DFT results

1. Si(001)-2x1:H, reaction Si3H8(g) + H* → SiH3* + Si2H6(g) (exchange with a surface group; the molecule's Si atom gives one of its own H atoms to the leaving group, and takes the surface's) at a surface Ge atom next to Ge, 2.36 nm² slab cell: r2SCAN+rVV10 bond distance of the new Si-Ge bond in the product state 2.37 Å, bond distance of the new Si-H bond in the product state 1.48 Å
2. Ge(100) (2×1) reconstructed surface with every dimer atom capped by one H, reaction Ge-H* + SiH4 → Ge-SiH3* + H2, lateral cell area: 1.28 nm²: r2SCAN+rVV10 (remark: other bonds change too) product-state length of the newly formed Si–Ge bond 2.37 Å
3. clean Si$_{0.75}$Ge$_{0.25}$(001)-(2×1) strained to Si (−1.0%), reaction Si2H6(g) → Si2H5* + H* (dissociative adsorption; Si2H5 goes to the Ge atom and H to the Si atom) at the two atoms of one dimer (bare Si and bare Ge), 2.36 nm² slab cell: r2SCAN+rVV10 (remark: one random arrangement of the alloy) bond distance of the new Si-Ge bond in the product state 2.38 Å, bond distance of the new H-Si bond in the product state 1.49 Å